Calculated properties

## ordered Cd<sub>0.2</sub>Mg<sub>0.8</sub>O (space group I-4, tetragonal)
HSE06 results
computed band-gap energy: 4.00 eV

## Bi<sub>4</sub>InAl<sub>3</sub>Rb<sub>4</sub>H<sub>4</sub> (space group P3m1, trigonal)
r2SCAN results
harmonic average of the effective mass of holes over crystal directions: 0.109 m0
alloy formation enthalpy from the P3m1 parent compounds RbInBiH and RbAlBiH: 1.602 meV per atom